Calculated properties

Within PET-OMat-S (machine-learned potential), In3SbAs2 (space group Imm2) is found to have an enthalpy of formation of -0.2 eV per atom.
Within DFT-PBE, NiCuSn2 (space group P-3m1) is found to have a DOS within ~0.4 eV of E_F of 0.394 states/eV per atom.
Within PBE+SOC, face-centered cubic silver is found to have a DOS within ~0.2 eV of E_F of 0.268 states/eV per atom and a mean Fermi speed of 14.24 10⁵ m/s.
Y2Ga3Al3N8 (space group Pm) was studied in DFT-PBE (remark: doubtful: it includes the strain energy of another functional's geometry), where its enthalpy of formation equals -0.9 eV per atom.